First-principles data

PET-OMAD-S (machine-learned potential) predicts that SnPb3MgS5 [No. 160] has a C44 of 45.95 GPa, a Poisson's ratio (Hill) of 0.288, a polycrystalline longitudinal sound velocity of 3.834 km s⁻¹, an isotropic aggregate V_S of 2.091 km s⁻¹ and a θ_D^el of 242.2 K.

DFT-LDA predicts that Bi3Y3La3Te2Se [No. 8] (under 1 GPa pressure) has a N(E) within ~0.4 eV of E_F of 0.494 states/eV per atom.

r²SCAN gives Sn3CdRh2 [No. 69] a calculated band gap of 0.00 eV.

DFT-LDA predicts that Ti2W2S7Se [No. 156] (biaxially strained by +1.5% in the (0001) plane) has a N(E) within ~0.4 eV of E_F of 0.311 states/eV per atom.

r²SCAN gives RbAuF6 [R-3] a formation energy from the elements of -1.71 eV atom⁻¹.

r²SCAN predicts that Hf2MoC3 [P-3m1] has a ρλ figure of merit for c-axis transport of 30.16 10⁻¹⁶ Ω m².

DFT-LDA predicts that MnCa2I6 [No. 162] (remark: doubtful) has a hole effective mass (harmonic mean over directions) of 1.069 m0.

MACE-MPA-0 (machine-learned potential) gives Ti2InAl [I-4m2] a Voigt–Reuss–Hill shear modulus of 54.58 GPa, an E_VRH of 139.6 GPa, a C11 of 149.4 GPa, a C12 of 114.2 GPa, a C13 of 61.24 GPa and a C33 of 177.0 GPa.

N12 predicts that PdCo4Ni [No. 10] has an atomic volume of 11.3 Å³ per atom.

HSE12 gives AgAuZr2 [No. 139] a calculated band gap of 0.00 eV.

r²SCAN gives NbHfSi [No. 46] (remark: without LO-TO splitting) a highest phonon wavenumber at q = 0 (without LO–TO splitting) of 380 cm^-1.

PBEsol+SOC predicts that Ru4V3Zr [No. 123] has a net magnetization of 0.23 μB per atom.

evGW0@r²SCAN predicts that YNa2SbTe4 [No. 10] has a calculated band gap of 1.62 eV.

r²SCAN gives Ca4Si2Se7S [Pm] a frequency of the lowest Γ-point optical mode (negative values denote imaginary frequencies) of 26.56 cm^-1, a ⟨ε_∞⟩ of 5.364 and a long-wavelength refractive index n_∞ averaged over polarisation directions of 2.316.

GGA-PBEsol predicts that Au5AgAl [P4/mmm] has a formation energy from the elements of -0.16 eV atom⁻¹.

PET-MAD-S 1.6 (machine-learned potential) gives ordered Si0.5Ge0.5 [No. 186] (biaxially strained by +1% in the (10-10) plane) an atomic volume of 21.7 Å³ per atom.

r²SCAN gives Si5C3Ge2 [No. 119] (+1.6% biaxial (001) strain at constant perpendicular cell length) a frequency of the lowest Γ-point optical mode (negative values denote imaginary frequencies) of 91.49 cm^-1.

GGA-PBEsol predicts that B2 PdCu [Pm-3m] (-1.5% biaxial strain in the (111) plane, other dimensions held) (remark: without LO-TO splitting) has a highest phonon wavenumber at q = 0 (without LO–TO splitting) of 243 cm^-1.

PET-OMat-S (machine-learned potential) gives TaW5N6 [No. 156] a Voigt–Reuss–Hill shear modulus of 75.86 GPa, an E_VRH of 209.5 GPa, a C11 of 370.7 GPa, a C12 of 224.5 GPa, a C13 of 216.8 GPa and a C33 of 657.7 GPa.

HSE gives AlPd2HfSr [No. 119] an atomic volume of 22.0 Å³ per atom.

r²SCAN gives VHf3CN3 [No. 107] (remark: not the ground state) a formation energy from the elements of -1.60 eV atom⁻¹.

r²SCAN+D4 gives AlIn3N4 [P-43m] (remark: doubtful) a total (electronic + ionic) dielectric constant of 11.5.

WC predicts that AgBa2As [No. 160] has a hole effective mass (harmonic mean over directions) of 0.811 m0.

GGA-PBEsol predicts that MgCu2SiSSe3 [Cm] has an electron band mass of 0.14 m0.

Stillinger-Weber (force field) predicts that CdHgZn2Se4 [P3m1] has a C44 of 21.45 GPa, a Poisson's ratio (Hill) of 0.307, a polycrystalline longitudinal sound velocity of 3.898 km s⁻¹, an isotropic aggregate V_S of 2.058 km s⁻¹ and a θ_D^el of 233.8 K.

GGA-PBEsol predicts that Pb3Ge2HgTe6 [No. 12] has an average Ge-site bond length (6 nearest neighbors) of 2.978 Å.

GGA-PBEsol predicts that Zn3BeSTe3 [No. 160] has a formation energy from the elements of -0.44 eV atom⁻¹.

HISS+SOC gives NbRu3B [Pm-3m] a frequency of the lowest Γ-point optical mode (negative values denote imaginary frequencies) of 75.64 cm^-1.

r²SCAN predicts that Zr2InScB4 [No. 65] has a ρ of 5.405 g cm⁻³, a ⟨d_NN⟩ of 2.412 Å, a lattice parameter a of 6.719 Å, a b-axis lattice constant of 9.735 Å, a cell length c of 3.621 Å and an average B-site bond length (6 nearest neighbors) of 2.458 Å.

GGA-PBEsol predicts that IrNbTa2 [No. 123] (remark: without LO-TO splitting) has a highest phonon wavenumber at q = 0 (without LO–TO splitting) of 243 cm^-1.

r²SCAN gives SrCO3 [R3m] (+2% uniaxial strain along [1-100], other dimensions held) an energy relative to the unstrained structure of 2.376 meV per atom and a uniaxial stress σ (positive in tension) of 2.881 GPa.

r²SCAN predicts that Sn5C2Ge3 [R3m] (at 4 GPa) (remark: without LO-TO splitting) has a highest phonon wavenumber at q = 0 (without LO–TO splitting) of 573 cm^-1.